Sc3HfPt4 [Pmmm] by r²SCAN => ε′(633 nm) -6.6, imaginary dielectric function ε_2(633 nm) 7.4
GaZn₂Ni₉ [P4/mmm, no. 123] by r²SCAN => ε′(633 nm) -11, imaginary dielectric function ε_2(633 nm) 21
Sr2Zn3 [Cmce] by r²SCAN => ε′(633 nm) -13, imaginary dielectric function ε_2(633 nm) 12
Ni8GeAs2 [C2/m] by r²SCAN => ε′(633 nm) -4.5, imaginary dielectric function ε_2(633 nm) 18
YNi4B [P6/mmm] by r²SCAN => ε′(633 nm) -6.8, imaginary dielectric function ε_2(633 nm) 26
NiAsSe [P213] by r²SCAN => ε′(633 nm) 8.3, imaginary dielectric function ε_2(633 nm) 17
Pt₂Ba₃As₄ [C2/m, no. 12] by r2SCAN+rVV10 => ε′(633 nm) 6.1, imaginary dielectric function ε_2(633 nm) 17
RuTbSi [Pnma, no. 62] by r²SCAN => ε′(633 nm) 4.3, imaginary dielectric function ε_2(633 nm) 19
Au₄LaSi₂ [Cmmm, no. 65] by r²SCAN => ε′(633 nm) -2.1, imaginary dielectric function ε_2(633 nm) 15
PdNiBaSb₂ [I4̄m2, no. 119] by r²SCAN => ε′(633 nm) -1.6, imaginary dielectric function ε_2(633 nm) 11
BiGaAu₆Ba₂ [C2/m, no. 12] by r²SCAN => ε′(633 nm) -6.9, imaginary dielectric function ε_2(633 nm) 14
Ba₃Ge₂Bi₃ [C2/m, no. 12] by r2SCAN+rVV10 => ε′(633 nm) 1.7, imaginary dielectric function ε_2(633 nm) 14
Y4RuPd3 [P4/mmm] by r²SCAN => ε′(633 nm) -5.3, imaginary dielectric function ε_2(633 nm) 12
GaIn₂Sr [Amm2, no. 38] by r²SCAN => ε′(633 nm) -4.8, imaginary dielectric function ε_2(633 nm) 30
η-TiNi3 [P63/mmc] by r²SCAN => ε′(633 nm) 14, imaginary dielectric function ε_2(633 nm) 53
CuRh₄Ni [P4/mmm, no. 123] by r²SCAN => ε′(633 nm) -24, imaginary dielectric function ε_2(633 nm) 28